formula; space group; system; method; result
Ta2CuAl5; P4/mmm; -; PET-MAD-S 1.6 (machine-learned potential); lowest optical phonon at the zone centre (negative if imaginary) 72.23 cm⁻¹
Si2GeSn; P3m1; -; PBEsol; density of states within about 0.2 eV of the Fermi level 0.066 states/eV per atom
MnSbSe2I; C2/m; +1.5% biaxial strain in the (001) plane; MACE-MPA-0 (machine-learned potential); "energy relative to the unstrained cell 2.003 meV/atom; mean in-plane stress, positive in tension 0.742 GPa"
TaVN2; P-6; +1.5% uniaxial strain along [1-100]; SevenNet-0 (machine-learned potential); "energy relative to the unstrained cell 0.322 meV/atom; uniaxial stress, positive in tension 0.515 GPa"
B2AlAsSb2; P3m1; -; r2SCAN; formation energy 0.07 eV per atom
silver mercury iodide; I-4; -; PET-OMat-S+D3(BJ) (machine-learned potential); formation energy -0.48 eV per atom
InGa2P3; I-4m2; -2.4% uniaxial strain along [100]; rev-vdW-DF2; "hole mass (harmonic mean over directions) 0.154 m_e; energy relative to the unstrained cell 4.415 meV/atom; uniaxial stress, positive in tension -2.792 GPa"
Mn2TlS2; I4/mmm; -; rev-vdW-DF2; "density of states within about 0.2 eV of the Fermi level 0.796 states/eV per atom; spin polarisation near the Fermi level -37.26 %; largest spin moment on one atom 0.806 μB"
Mg2ZnSTe2; P3m1; -; PET-OMat-S (machine-learned potential); lowest optical phonon at the zone centre (negative if imaginary) 32.83 cm⁻¹
WMoSe4; P-6m2; -; TASK; hole mass (harmonic mean over directions) 0.807 m_e
Si2CGe; P-4m2; -1% biaxial strain in the (001) plane; LDA; calculated band gap 0.00 eV
In2GaAs2Sb; P-3m1; -; MACE-MPA-0 (machine-learned potential); volume 23.7 Å³ per atom